delta-Ni5Ga3, in the setting with a < b | r2SCAN + Boltzmann transport (remark: this method missed its lab check) | phonon-limited resistivity at 373 K (along a) 14.9 μΩ cm | phonon-limited resistivity at 373 K (along b) 21.4 μΩ cm | phonon-limited resistivity at 373 K (along c) 16.7 μΩ cm | phonon-limited resistivity at 373 K (averaged over directions) 17.2 μΩ cm
CrB-type ZrAl | RPBE + Boltzmann transport (remark: the same calculation in r2SCAN missed its lab check) | phonon-limited resistivity at 373 K (along a) 26.7 μΩ cm | phonon-limited resistivity at 373 K (along b) 71.0 μΩ cm | phonon-limited resistivity at 373 K (along c) 59.9 μΩ cm | phonon-limited resistivity at 373 K (averaged over directions) 44.0 μΩ cm
hexagonal PtPb | PBEsol + Boltzmann transport (remark: the same calculation in r2SCAN missed its lab check) | phonon-limited resistivity at 373 K (along a) 16.2 μΩ cm | phonon-limited resistivity at 373 K (along c) 34.3 μΩ cm | phonon-limited resistivity at 373 K (averaged over directions) 19.7 μΩ cm
tr6-CaSi2 | RPBE + Boltzmann transport (remark: the same calculation in r2SCAN missed its lab check) | phonon-limited resistivity at 373 K (along a) 38.9 μΩ cm | phonon-limited resistivity at 373 K (along c) 38.7 μΩ cm | phonon-limited resistivity at 373 K (averaged over directions) 38.9 μΩ cm
Ti3SiC2 MAX phase | r2SCAN + Boltzmann transport (remark: this method missed its lab check) | phonon-limited resistivity at 373 K (along a) 23.5 μΩ cm | phonon-limited resistivity at 373 K (along c) 31.1 μΩ cm | phonon-limited resistivity at 373 K (averaged over directions) 25.6 μΩ cm
HfNi2Si2 in I4/mmm | PBEsol + Boltzmann transport (remark: the same calculation in r2SCAN missed its lab check) | phonon-limited resistivity at 373 K (along a) 19.6 μΩ cm | phonon-limited resistivity at 373 K (along c) 10.9 μΩ cm | phonon-limited resistivity at 373 K (averaged over directions) 15.5 μΩ cm
BaAg5 in P6/mmm | r2SCAN + SOC + Boltzmann transport (remark: the same calculation in r2SCAN missed its lab check) | phonon-limited resistivity at 373 K (along a) 47.9 μΩ cm | phonon-limited resistivity at 373 K (along c) 15.6 μΩ cm | phonon-limited resistivity at 373 K (averaged over directions) 28.3 μΩ cm
ScOs2 in P63/mmc | r2SCAN + SOC + Boltzmann transport (remark: the same calculation in r2SCAN missed its lab check; the mean free path is too short for Boltzmann transport to be reliable) | phonon-limited resistivity at 373 K (along a) 195 μΩ cm | phonon-limited resistivity at 373 K (along c) 71.0 μΩ cm | phonon-limited resistivity at 373 K (averaged over directions) 123 μΩ cm
Nb2AlC MAX phase | r2SCAN + SOC + Boltzmann transport (remark: the same calculation in r2SCAN missed its lab check) | phonon-limited resistivity at 373 K (along a) 16.3 μΩ cm | phonon-limited resistivity at 373 K (along c) 84.5 μΩ cm | phonon-limited resistivity at 373 K (averaged over directions) 22.2 μΩ cm
NiAs-type NiBi in P63/mmc | r2SCAN + Boltzmann transport (remark: this method missed its lab check) | phonon-limited resistivity at 373 K (along a) 11.8 μΩ cm | phonon-limited resistivity at 373 K (along c) 16.0 μΩ cm | phonon-limited resistivity at 373 K (averaged over directions) 12.9 μΩ cm
CaCu5-type SrCu5 | r2SCAN + SOC + Boltzmann transport (remark: the same calculation in r2SCAN missed its lab check) | phonon-limited resistivity at 373 K (along a) 17.5 μΩ cm | phonon-limited resistivity at 373 K (along c) 8.84 μΩ cm | phonon-limited resistivity at 373 K (averaged over directions) 13.2 μΩ cm
θ-CuAl2 in I4/mcm | PBEsol + Boltzmann transport (remark: the same calculation in r2SCAN missed its lab check) | phonon-limited resistivity at 373 K (along a) 6.62 μΩ cm | phonon-limited resistivity at 373 K (along c) 6.36 μΩ cm | phonon-limited resistivity at 373 K (averaged over directions) 6.53 μΩ cm